Simulation summary

formula  symmetry  system  functional  remark  energy of substitution [eV]
Nb2AlC MAX phase  -  Au_{Nb} defect, substituted fraction x = 1/16  BLYP  doubtful: it includes the strain energy of another functional's geometry  2.65
tetragonal MnFeCo2Ni4  P-4m2  Mo_{Mn} defect, substituted fraction x = 1/4  r²SCAN  -  0.81
monoclinic Na2ZrSe3  C2/m  Mg_{Na} defect (site 1 of 3), substituted fraction x = 1/12  GGA-PBEsol  -  0.47
orthorhombic YTa2N4  Cmcm  B_{N} defect (next to 3 Ta and 2 Y), substituted fraction x = 1/24  HSE  -  3.60
Zr2MoGe2  P4/mbm  Ti substituting for Zr, 1 in 12  r2SCAN+SOC  doubtful: it includes the strain energy of another functional's geometry  0.56
K3B6O10Br  R3m  Sr substituting for K, 1 in 6  PET-OMat-S (machine-learned potential)  -  -1.01
tetragonal AgInGeS4  I-4  Se_{S} defect, substituted fraction x = 1/20  GGA-PBEsol  -  0.18
ferroelectric LiNbO3  R3c  Rh substituting for Nb, 1 in 8  PET-OMat-S (machine-learned potential)  -  7.91
tetragonal Mg2CdHgSe4  I-42m  As_{Se} defect, substituted fraction x = 1/16  HSE  doubtful: it includes the strain energy of another functional's geometry  2.60
tetragonal TaWMo14  P4/mmm  Nb_{Mo} defect (site 3 of 5), substituted fraction x = 1/28  r2SCAN+SOC  doubtful: it includes the strain energy of another functional's geometry  -0.40
tetragonal Mg6LaSc  P4/mmm  Zr_{Sc} defect, substituted fraction x = 1/4  PET-OMAD-S (machine-learned potential)  -  0.54
orthorhombic ordered ZnS0.625Se0.375  Pmm2  Li_{Zn} defect (site 4 of 5), substituted fraction x = 1/16  GGA-PBEsol  -  0.33
rock salt gallium(III) nitride  Fm-3m  Ca_{Ga} defect, substituted fraction x = 1/16  r2SCAN+D3(BJ)-ATM  -  -0.31
zinc-blende ZnS  F-43m  Te substituting for S, 1 in 16  GGA-PBEsol  -  1.27
rhombohedral FeCo4Ga3  R-3m  Ni_{Co} defect (8-fold site), substituted fraction x = 1/16  optPBE-vdW  doubtful: it includes the strain energy of another functional's geometry  -0.06
hexagonal Ta4C2SbAs  P-6m2  Ge_{As} defect, substituted fraction x = 1/4  optB88-vdW  doubtful: it includes the strain energy of another functional's geometry  0.48